Calculated properties

Task: estimate the DFT-PBEsol result for Ag₉Pt (space group Pmmm).
Answer: bulk modulus 131 GPa

Q: What does DFT-PBEsol give for Co₆PtGe₄ (space group P3m1)?
A: The bulk modulus is 186 GPa.

Q: What does PET-OMat-S (machine-learned potential) give for Cd₃ZnSTe₃ (space group R3m)?
A: The bulk modulus is 40 GPa.

Task: estimate the PET-OMat-S (machine-learned potential) result for MgZn₃Se₄ (space group Cm).
Answer: bulk modulus 53 GPa

Q: What does CHGNet 0.3.0 (machine-learned potential) give for NiVO₄ (space group Imma)?
A: The bulk modulus is 81 GPa.

Task: estimate the DFT-PBEsol result for cubic perovskite KOsO₃.
Answer: bulk modulus 217 GPa

Task: estimate the DFT-PBEsol result for SrAsP₂ (space group P-1) (on the lattice of BaAsP2).
Answer: bulk modulus 31 GPa

Task: estimate the PET-OMat-S (machine-learned potential) result for Lu2TeS (space group R3m).
Answer: bulk modulus 82 GPa